r²SCAN+rVV10 gives a Nb atom (in Cl3Nb; bonded to 3 Cl, and to 4 Si and 4 Ni of the surface) of reacted NbCl5 (split into Cl3Nb (on Ni and Si), Cl (on Si) and Cl (on Ni and Si)) on bare NiSi(010), in the setting Pnma, whose b is the shortest axis (coverage 0.89 per nm²) (remark: the thin slab distorts; the surface is metastable, as it has a lower form; other products may be lower) a smallest bond length d(Nb–Cl) of 2.43 Å, a largest bond length d(Nb–Cl) of 2.91 Å, a shortest Nb–Si_surf bond distance of 2.49 Å, a longest Nb–Si bond length to the surface of 2.86 Å, a shortest Nb–Ni_surf bond distance of 2.71 Å and a longest Nb–Ni bond length to the surface of 2.90 Å.